DFT results

Crystal  Space group  System  Theory  Remark  Result
Ru2Si (001) surface  C2/m  film 5.4 angstroms in thickness  r2SCAN+rVV10  -  density of electronic states g(E) within roughly 0.2 eV on either side of the Fermi level 0.916 states/eV per atom
ordered BaS0.2Se0.8 (100) surface  Immm  film 9.2 angstroms in thickness  DFT-PBEsol  -  valence band maximum below the vacuum level 3.95 eV
ordered Ga0.625Al0.375P  Pmm2  neutral P vacancy (VP) (site 2 of 5), 32-atom simulation cell  DFT (r2SCAN)  doubtful: the moment doesn't fit the electron count, so bands are partly filled on this k-mesh  cell spin magnetic moment 0.889 μB; maximum atom-resolved spin moment 0.105 μB
Sr4O3F2 (001) surface  C2/m  film 15.3 angstroms in thickness  hybrid DFT (HSE06)  -  valence band maximum below the vacuum level 5.50 eV
VNi14Ge  P4/mmm  neutral Ni vacancy (site 3 of 5), 32-atom cell, from the pure elements  SevenNet-0 (machine-learned potential)  -  E_form 1.23 eV
BiIn3Ag2 (110) surface  Fmm2  film 7.4 angstroms in thickness  hybrid DFT (HSE06)  -  work function φ 3.80 eV
CoC4N2H4Cl2  Cmmm  -  hybrid DFT (HSE06)  -  magnetic moment per atom 0.23 μ_B/atom
GeSb2Te4  R3m  Fe substituting for Ge, 1 in 4  optB88-vdW  doubtful  cell spin magnetic moment 4 μB; maximum atom-resolved spin moment 3.104 μB